DFT results

MgGeN2 (R3m), (0001) in-plane biaxial strain of -0.75%; MACE-MPA-0 (machine-learned potential); lowest optical phonon at the zone centre (negative if imaginary) 143.8 cm⁻¹
ordered TiSe0.5Te1.5 (P3m1); rev-vdW-DF2; formation energy -0.72 eV per atom
IrRh2 (P-3m1), (0001) in-plane biaxial strain of -2.4%; optB88-vdW; calculated band gap 0.00 eV
ordered BiSbTe1.5Se1.5, sheet, under an in-plane biaxial strain of -1.6%; DFT-PBE; electron affinity 4.68 eV